DFT results

orthorhombic platinum disulfide (PtS2) (Pbca), free-standing 2D crystal, 2 layers by HSE06 hybrid DFT -> ionization potential 6.04 eV
Ag3AsS4 (I-42m), (100) surface, 5.6 Å film by r2SCAN meta-GGA -> ionization potential 6.01 eV
trigonal barium metatantalate (BaTa2O6) (P-31m), (10-11) surface, 10.7 Å film by AM05 -> ionization potential 6.64 eV
rhombohedral CdGaSbTe (R3m), (11-20) surface, 6.6 Å film by DFT (PBEsol) -> ionization potential 4.95 eV
BaAlSnH, (11-20) thin film, about 11 Å thick (on the ordered crystal's own axes) by mTASK -> ionization potential 3.59 eV
wurtzite BP (P63mc), (10-10) surface, 11.0 Å film by r2SCAN meta-GGA -> ionization potential 5.17 eV
NaGaO2 (I-42d), (110) surface, 3.7 Å film by DFT-LDA -> ionization potential 5.68 eV
Sr2AuSb (Fm-3m), (110) surface, 5.5 Å film by r2SCAN meta-GGA -> ionization potential 3.17 eV
monoclinic Sr6SeTe5 (C2/m), (010) surface, 6.9 Å film by EV93 -> ionization potential 3.63 eV
orthorhombic La2OS2 (Cmc21), (010) surface, 15.3 Å film by DFT (PBEsol) -> ionization potential 4.72 eV
trigonal LaCu2InO4 (P-3m1), (11-20) surface, 9.0 Å film by BLYP+D3 -> ionization potential 3.77 eV
rhombohedral KScSe2 (R3m), (11-20) surface, 9.8 Å film by HSE12s -> ionization potential 4.86 eV
tetragonal bismuth niobate (BiNbO4) (I41/a), (001) surface, 8.4 Å film by r2SCAN meta-GGA -> ionization potential 7.27 eV
monoclinic ordered SnS0.2Se0.8 (C2/m), (110) surface, 7.9 Å film by r2SCAN meta-GGA -> ionization potential 4.58 eV
orthorhombic AuHS (Aem2), free-standing 2D crystal, 3 layers by HSE12 -> ionization potential 5.54 eV
Pt3TeS4Se, neutral missing S atom (VS) (site 2 of 2) in a sheet, 36-atom cell by HISS (remark: doubtful) -> ionization potential 5.68 eV
rhombohedral Li2TlAsI6 (R-3), (11-20) surface, 10.8 Å film by HSE06 hybrid DFT -> ionization potential 6.61 eV
MgGeO3 (P21/m), sheet, 1 layer by mTASK -> ionization potential 8.23 eV
tetragonal BaLaS2F (P4/nmm), (100) surface, 8.3 Å film by DFT (PBEsol) -> ionization potential 5.14 eV
K3Na2I5 (Immm), (010) surface, 6.8 Å film by DFT (PBEsol) -> ionization potential 5.85 eV
monoclinic CdZn3S2Se2 (Cm), (010) surface, 5.9 Å film by DFT-LDA -> ionization potential 5.93 eV
CsLi2Sb (Pmmn), (100) surface, 14.3 Å film by HISS+SOC -> ionization potential 3.71 eV
orthorhombic ordered In0.8Ga0.2N (Imm2), (100) surface, 3.4 Å film by SOGGA -> ionization potential 5.23 eV
CdZnTe2 (Pmc21), (110) surface, 11.5 Å film by r2SCAN meta-GGA -> ionization potential 5.48 eV
orthorhombic ordered Mg0.5Zn0.5Se (Pmn21), (100) surface, 4.1 Å film by DFT (PBEsol) -> ionization potential 6.11 eV
tetragonal magnesium boron nitride (Mg3BN3) (P4/mmm), (110) surface, 4.4 Å film by optB88-vdW -> ionization potential 4.36 eV
hexagonal NaBC (P63/mmc), (11-20) surface, 7.0 Å film by HSE06 hybrid DFT -> ionization potential 3.22 eV
monoclinic Y2OS2 (P21/c), (001) surface, 10.1 Å film by DFT-LDA -> ionization potential 6.25 eV
tetragonal silver antimony sulfide (AgSbS2) (P4mm), (100) surface, 8.2 Å film by HSE06 hybrid DFT -> ionization potential 5.12 eV
TlPO3 (P21/c), (001) surface, 6.0 Å film by N12 -> ionization potential 6.50 eV
TlNbOF4 (C2), (100) surface, 13.9 Å film by HLE16 -> ionization potential 9.76 eV
Al3B5N5P3 (Cm), sheet, 2 layers by HSE06+D3(BJ) (remark: doubtful) -> ionization potential 5.29 eV